DFT results

DFT (r2SCAN) gives the Si–Y complex (Si(Hf)–Y(Hf)) in ferroelectric orthorhombic HfO2 (charge -1, C1 symmetry, local vibrational mode: the 3rd highest of 3, mainly a stretch of O-Si) (remark: its lab check passed, but had no case like this; may lie within the host's longitudinal optical band) a harmonic wavenumber of 815 cm-1 and a harmonic wavenumber (³⁰Si in place of ²⁸Si at the defect's Si) of 812 cm-1.